HSE06 gives the (10-10) surface of Hf2CuZn6 (P-3m1) (9.2 Å film) a DOS near E_F (about ±0.2 eV) of 0.448 states/eV per atom. rMS-RPBEl gives an isolated sheet of ZrSnTe4 (#10) (2 layers thick) (remark: doubtful: the cells may differ in a second way, such as a distortion that only some of them made, so their differences needn't come from the stated change) a DOS near E_F (about ±0.2 eV) of 0.299 states/eV per atom. PBEsol predicts that the (0001) Ta4Mo3 surface (#166) (d_slab = 13.1 Å) has a DOS near E_F (about ±0.2 eV) of 0.838 states/eV per atom. r2SCAN gives the (110) Y4Ag3Zn surface (#123) (d_slab = 10.1 Å) a DOS near E_F (about ±0.2 eV) of 0.867 states/eV per atom. r2SCAN predicts that a (001) film of Ni4Al (about 7 Å thick, with Ga for the outermost Al) (remark: doubtful: the cells may be in different spin or electronic states, so their differences needn't come from the stated change) has a DOS near E_F (about ±0.2 eV) of 1.078 states/eV per atom, a spin polarisation near the Fermi level of -62.28 % and a maximum local spin moment of 0.520 Bohr magnetons. BEEF-vdW predicts that the (010) Ru3CoNi2 surface (#8) (d_slab = 6.5 Å) has a DOS near E_F (about ±0.2 eV) of 1.469 states/eV per atom, a spin polarisation near the Fermi level of -8.67 % and a maximum local spin moment of 1.676 Bohr magnetons. r2SCAN gives a slab cut parallel to the (001) plane of Au4Cu2Zn3 (~12 Å thick, indexed on the ordered crystal's axes, outermost Au replaced by Pd) (remark: doubtful) a DOS near E_F (about ±0.2 eV) of 0.297 states/eV per atom. TM gives TiMnFeCo (#216) (remark: doubtful) a DOS near E_F (about ±0.2 eV) of 0.590 states/eV per atom, a mean Fermi velocity ⟨v_F⟩ of 1.916 10⁵ m/s, a spin polarisation near the Fermi level of 59.12 % and a maximum local spin moment of 2.757 Bohr magnetons. HSE06 gives the (110) BaPdCuGa2 surface (#129) (d_slab = 4.4 Å) a DOS near E_F (about ±0.2 eV) of 0.356 states/eV per atom. r²SCAN+SOC predicts that the (100) BaRuIrAs2 surface (#119) (d_slab = 6.1 Å) has a DOS near E_F (about ±0.2 eV) of 0.537 states/eV per atom. r2SCAN predicts that the (10-11) Mn3Ge surface (#194) (d_slab = 12.0 Å) has a DOS near E_F (about ±0.2 eV) of 0.714 states/eV per atom, a spin polarisation near the Fermi level of -32.72 % and a maximum local spin moment of 4.101 Bohr magnetons. OFR2 predicts that the (110) Pt surface (#139) (d_slab = 16.6 Å) has a DOS near E_F (about ±0.2 eV) of 1.221 states/eV per atom. r2SCAN gives the (110) MgCu2In surface (#225) (d_slab = 4.4 Å) (remark: doubtful) a DOS near E_F (about ±0.2 eV) of 0.282 states/eV per atom. optB86b-vdW predicts that a slab cut parallel to the (101) plane of W2Mo (~12 Å slab cut parallel to the {310} planes of the cubic parent structure) has a DOS near E_F (about ±0.2 eV) of 0.772 states/eV per atom. r2SCAN gives the (010) TiMo3 surface (#11) (d_slab = 8.8 Å) a DOS near E_F (about ±0.2 eV) of 0.778 states/eV per atom. PBEsol predicts that the (010) surface of Rh6NiAl5 (Cmmm) (6.3 Å film) has a DOS near E_F (about ±0.2 eV) of 0.769 states/eV per atom, a spin polarisation near the Fermi level of -22.42 % and a maximum local spin moment of 0.635 Bohr magnetons. r2SCAN gives the (11-20) SrTiSn3 surface (#194) (d_slab = 13.8 Å) a DOS near E_F (about ±0.2 eV) of 0.621 states/eV per atom. LDA predicts that the (111) RuIr3 surface (#221) (d_slab = 8.8 Å) (remark: doubtful) has a DOS near E_F (about ±0.2 eV) of 1.112 states/eV per atom. HSE06 gives the (11-20) La4AuAg2Ga surface (#166) (d_slab = 7.9 Å) a DOS near E_F (about ±0.2 eV) of 0.757 states/eV per atom. PBEsol gives the (100) VNbO4 surface (#35) (d_slab = 6.6 Å) a DOS near E_F (about ±0.2 eV) of 0.394 states/eV per atom, a spin polarisation near the Fermi level of 50.95 % and a maximum local spin moment of 1.060 Bohr magnetons. r2SCAN predicts that the (100) Ta2WB2 surface (#127) (d_slab = 18.2 Å) has a DOS near E_F (about ±0.2 eV) of 0.346 states/eV per atom. optPBE-vdW predicts that the (110) Ta2Ni3 surface (#129) (d_slab = 6.6 Å) has a DOS near E_F (about ±0.2 eV) of 0.679 states/eV per atom. PBEsol predicts that the (100) surface of Ba3Pd7In2 (C2/m) (4.7 Å film) has a DOS near E_F (about ±0.2 eV) of 0.436 states/eV per atom. HSE12 predicts that the (110) V2WFe surface (#225) (d_slab = 4.2 Å) has a DOS near E_F (about ±0.2 eV) of 0.686 states/eV per atom. optPBE-vdW predicts that the (10-10) Sc3As2S surface (#164) (d_slab = 6.5 Å) has a DOS near E_F (about ±0.2 eV) of 0.994 states/eV per atom. HISS gives the (11-20) surface of In3Te2 (R-3m) (8.6 Å film) a DOS near E_F (about ±0.2 eV) of 0.325 states/eV per atom. SCAN+rVV10 gives a sheet of FeTa2S6 (C2/m) (1 layer) a DOS near E_F (about ±0.2 eV) of 0.150 states/eV per atom, a spin polarisation near the Fermi level of -21.36 % and a maximum local spin moment of 2.365 Bohr magnetons. r²SCAN+D4 gives the (001) AgAl surface (#227) (d_slab = 8.0 Å) a DOS near E_F (about ±0.2 eV) of 0.422 states/eV per atom. PBEsol gives the (11-20) CoCu surface (#166) (d_slab = 6.2 Å) a DOS near E_F (about ±0.2 eV) of 0.768 states/eV per atom, a spin polarisation near the Fermi level of -61.59 % and a maximum local spin moment of 1.865 Bohr magnetons. GAM predicts that TaSe4 (#124) has a DOS near E_F (about ±0.2 eV) of 0.257 states/eV per atom. TM gives the (010) Sb4Se3Te3 surface (#71) (d_slab = 12.1 Å) a DOS near E_F (about ±0.2 eV) of 0.534 states/eV per atom. r²SCAN+SOC predicts that Zr3Ir2PdAl3 (#189) has a DOS near E_F (about ±0.2 eV) of 0.409 states/eV per atom.